{"formula": "low-density a-InGaZnO4 model with ρ = 5.24 g·cm⁻³", "case": "Zn atom (bonded to 4 O; 3.87 Å from the defect) at interstitial H (charge -1; as a hydroxyl; nearest metals Zn at 2.4 Å, In at 2.6 Å, In at 3.0 Å, Ga at 3.2 Å and Ga at 3.2 Å)", "xc": "LAK on r²SCAN geometries", "remark": "such values missed their lab check; a learned potential made the glass; metals trap two of the electrons, and in HSE06 such forms are almost never as stable as charge +1; includes a lasting rearrangement of the glass; the sign means little, as η is near 1", "C_Q (e²qQ/h) of ⁶⁷Zn [MHz]": 25.6}